DFT results

TaCuAl [#74]
functional: DFT (PBEsol)
bulk modulus B: 184 GPa